{"compound": "Fr3MnF6", "space_group": "I4/mmm, no. 139", "method": "r2SCAN+U", "field gradient Vzz (Mn) [×10²¹ V/m²]": -8.74, "field gradient's asymmetry (Mn)": 0.00, "quadrupole coupling size (Mn) [MHz]": 69.7, "highest NQR line (Mn) [MHz]": 20.9}
{"compound": "Sr2NiZnGa2", "space_group": "Ibam, no. 72", "method": "r2SCAN", "field gradient Vzz (Sr) [×10²¹ V/m²]": 1.61, "field gradient's asymmetry (Sr)": 0.09, "quadrupole coupling size (Sr) [MHz]": 11.9, "highest NQR line (Sr) [MHz]": 1.98, "field gradient Vzz (Zn) [×10²¹ V/m²]": -0.66, "field gradient's asymmetry (Zn)": 0.26}
{"compound": "TiCo3B2", "space_group": "P6/mmm, no. 191", "method": "r2SCAN", "field gradient Vzz (Ti) [×10²¹ V/m²]": -2.27, "field gradient's asymmetry (Ti)": 0.00, "quadrupole coupling size (Ti) [MHz]": 13.6, "highest NQR line (Ti) [MHz]": 2.91, "field gradient Vzz (Co) [×10²¹ V/m²]": 3.66, "field gradient's asymmetry (Co)": 0.04}
{"compound": "C17H11BrN2", "space_group": "P-1, no. 2", "method": "r2SCAN+rVV10", "field gradient Vzz (Br) [×10²¹ V/m²]": 74.7, "field gradient's asymmetry (Br)": 0.13, "quadrupole coupling size (Br) [MHz]": 558, "highest NQR line (Br) [MHz]": 280}